Calculated properties

* BaMgAg2Au (Imm2): DFT (r2SCAN) absolute value of the nuclear quadrupole coupling constant of magnesium 1.26 MHz, frequency of the uppermost Mg NQR line 0.377 MHz
* tetragonal samarium vanadate (I4_1/amd): r²SCAN shifted to the HSE06 gap zero-frequency electronic refractive index 2.02, optical permittivity ε_opt 4.07, RI at 589 nm 2.07, optical anisotropy Δn in the long-wavelength limit 0.166, double refraction for 589 nm light 0.180, Abbe number 29
* Sr2TmRuO6 (P21/c): DFT (r2SCAN) bulk modulus 157 GPa
* Cs2La2HfSe6 (C2/m): r²SCAN+rVV10 effective hole mass parallel to b 0.71 m₀, a-axis hole effective mass 1.0 m₀, out-of-plane hole effective mass (⊥ ab) 17 m₀
* Ba2ZrF8 (Pnma): DFT (r2SCAN) shortest Zr–F distance 2.07 Å, shortest Ba–F distance 2.70 Å
* Li2MnCr3O8 (C2/m): r²SCAN+U net magnetization 0.36 μ_B/atom
* CuScSnS3 (P2_1/m): hybrid DFT (HSE06) calculated direct band gap 1.83 eV, calculated band gap including spin-orbit coupling 1.78 eV, calculated SOC-corrected minimum direct gap 1.83 eV
* Ba4Bi3ScO12 (Im-3m): DFT (r2SCAN) Ba 5p PDOS per atom integrated over occupied states 5.9, barium 5p band centre (filled states only, Fermi level at zero) -12.41 eV, Bi 6s PDOS per atom integrated over occupied states 1.2, bismuth 6s band centre (filled states only, Fermi level at zero) -9.32 eV, Bi 6p PDOS per atom integrated over occupied states 1.1, bismuth 6p band centre (filled states only, Fermi level at zero) -5.33 eV
* Zr2VPt (P4/mmm): DFT (r2SCAN) volume 18.6 Å³/atom
* Au5Zn3 (P4/mmm): DFT (r2SCAN) bare conduction-electron plasma energy Ep 7.98 eV, smallest eigenvalue of the unscreened plasma frequency tensor 6.93 eV, −Re(ε)/Im(ε) at a wavelength of 633 nm 2.5, solar absorptance αs (opaque) 18 %, T_vis of a 10 nm film 40 %, energy width ΔE of the hyperbolic window 0.00 eV
* Sr3Mg2In7 (R-3m): DFT (r2SCAN) Sr-4d N(EF) per eV per Sr atom 0.42, In-5s N(EF) per eV per In atom 0.095, In-5p N(EF) per eV per In atom 0.36
* Sc2AgS (Cmcm): DFT (r2SCAN) plasma frequency 3.48 eV, rms electron group velocity at EF 4.25 ×10⁵ m/s, bulk resistivity × electron mean free path 18.1 ×10⁻¹⁶ Ω m², ωp,min 1.90 eV, maximum Drude plasma frequency 4.16 eV, ρλ product along the best axis 12.7 ×10⁻¹⁶ Ω m²